Computed values

Hf4Nb4MgIn (Cmmm) was studied in PET-OMat-S (machine-learned potential) (remark: without LO-TO splitting), where its highest optical phonon frequency at Γ equals 242 cm-1.
BaSrBi2O2Se3 (Cm) was studied in hybrid DFT (HSE06), where its volume per atom equals 25.9 A^3/atom.
VMoSi2C4 (P3m1) (at 4 GPa) was studied in r2SCAN+SOC, where its calculated bandgap energy equals 0.00 eV.
Within PET-MAD-S 1.6 (machine-learned potential), TiNbWAl (P4mm) (at 7.5 GPa) (remark: without LO-TO splitting) is found to have a highest optical phonon frequency at Γ of 328 cm-1.
1T-hafnium diselenide ((0001) biaxial strain, ε = -0.75%) was studied in r2SCAN+D3(BJ), where its volume per atom equals 24.8 A^3/atom.
Within DFT (PBEsol), MgIn2 (Cmmm) is found to have a lowest q = 0 optical phonon frequency ν_opt (minus sign if imaginary) of 50.51 cm-1, an e-ph coupling constant of 0.592 and a mean free path l_e of conduction electrons at room temperature of 10.45 nm.
SrBiAs (Cmcm) was studied in DFT (r2SCAN) (remark: doubtful: it includes the strain energy of another functional's geometry), where its formation energy per atom equals -0.80 eV per atom.
Mo2IrNi (Pmmm) was studied in optPBE-vdW, where its calculated bandgap energy equals 0.00 eV.
Within DFT (PBEsol), MnP-type NiSi (Pnma) (-1% uniaxial strain along [001]) is found to have an e-ph coupling constant of 0.203 and a mean free path l_e of conduction electrons at room temperature of 15.94 nm.
ScZr2Si (I-4m2) (in the ScZr2Al lattice) was studied in DFT-LDA, where its calculated bandgap energy equals 0.00 eV.
Within DFT (PBEsol), MgScPdZn (Imm2) is found to have an average DOS within approximately ±0.4 eV of the Fermi level of 0.581 states/eV per atom and an alloy formation enthalpy from the Fm-3m parent compounds Sc2PdZn and Mg2PdZn of -36.16 meV atom⁻¹.
Within HSE12, Ti2AlCu (P4/mmm) (remark: doubtful: the cell is unstable against strain in DFT) is found to have a C11 of 136.6 GPa, a C12 of 103.1 GPa, a C13 of 120.2 GPa, a C33 of 155.9 GPa and a C44 of 78.61 GPa.